First-principles data

Calculations on ilmenite-type LiNbO3 (R-3) with r²SCAN yield a heat of formation of -2.8 eV atom⁻¹. Experiment gives LiNbO3 (R3c) a formation enthalpy of -1338 kJ/mol.
Calculations on a random alloy of Fe0.75Mn0.25Pd (P4/mmm) with r²SCAN yield a heat of formation of -0.2 eV atom⁻¹.
With r²SCAN, we obtain for a random solid solution of NiPt0.25Fe0.75 (P4/mmm) a heat of formation of -0.1 eV atom⁻¹.
With r2SCAN+rVV10, we obtain for triclinic C7H9N2NaO6 (P-1) a heat of formation of -0.6 eV atom⁻¹.
With r²SCAN, we obtain for hexagonal Bi2Si3O9 (P63/m) a heat of formation of -2.4 eV atom⁻¹.
With r2SCAN+U, we obtain for a random solid solution of Mo0.75Sn0.25O2 (P42/mnm) a heat of formation of -2.0 eV atom⁻¹.
Calculations on a random solid solution of AgAlS1.5Se0.5 (I-42d) with r²SCAN yield a heat of formation of -0.9 eV atom⁻¹.
Calculations on a random solid solution of SrSi0.875Ge0.125O3 (C2/c) with r²SCAN yield a heat of formation of -3.2 eV atom⁻¹.
With r2SCAN+U+rVV10, we obtain for rhombohedral NaV3Br8 (R-3m) a heat of formation of -1.2 eV atom⁻¹.
Calculations on cubic BaY2O4 (Fd-3m) with r²SCAN yield a heat of formation of -3.6 eV atom⁻¹.
Calculations on a random solid solution of CaIr0.25Pt0.75O3 (Cmcm) with r²SCAN yield a heat of formation of -1.8 eV atom⁻¹.
With r²SCAN, we obtain for a random solid solution of La3Ir0.5Ta0.5O7 (Cmcm) a heat of formation of -3.3 eV atom⁻¹.